1. otherwise H-covered Si(110), band of the symmetric Si-H stretch of SiH3 bonded to Si (one mode per cell) at the reacting site after the step SiH3Cl(g) → SiH3* + Cl* (at two bonded surface atoms (bare Si and bare Si)), 1.3 nm² cell: rev-vdW-DF2 (remark: not checked against measurements; the product may have lower forms) per-cell infrared absorption intensity for light polarized normal to the surface 17 km/mol